First-principles data

The reaction Ge2H6 → GeH3* + GeH3* on Ge(100)-(2×1), with one H on each dimer atom (1.28 nm² cell) was studied in r²SCAN+rVV10, where its Ge-Ge distance at the transition state (a bond that the reaction forms, shorter of two) equals 2.92 Å, its Ge-Ge distance at the transition state (a bond that the reaction forms, longer of two) equals 2.95 Å, its Ge-Ge distance at the transition state (a bond that the reaction breaks) equals 2.47 Å and its lower bound on the transition state's imaginary frequency equals 249 cm-1.
The reaction GeH4(g) → GeH3* + H* (dissociative adsorption) at the two atoms of one dimer (bare Ge and bare Ge) on clean Si(001)-2×1, with its top layer of Ge (2.36 nm² cell) was studied in r²SCAN+rVV10, where its Ge-Ge distance at the transition state (a bond that the reaction forms) equals 2.89 Å, its H-Ge distance at the transition state (a bond that the reaction forms) equals 1.66 Å, its Ge-H distance at the transition state (a bond that the reaction breaks) equals 1.86 Å and its lower bound on the transition state's imaginary frequency equals 302 cm-1.
The reaction Ge2H6(g) → GeH3* + GeH3* (dissociative adsorption) at the two atoms of one dimer (bare Ge and bare Ge) on otherwise H-terminated Si0.75Ge0.25(001)-(2×1), coherently strained to Si (−1.0% strain) (2.36 nm² cell) was studied in r²SCAN+rVV10 (remark: one random arrangement of the alloy), where its Ge-Ge distance at the transition state (a bond that the reaction forms, shorter of two) equals 2.70 Å, its Ge-Ge distance at the transition state (a bond that the reaction forms, longer of two) equals 3.03 Å, its Ge-Ge distance at the transition state (a bond that the reaction breaks) equals 2.60 Å and its lower bound on the transition state's imaginary frequency equals 188 cm-1.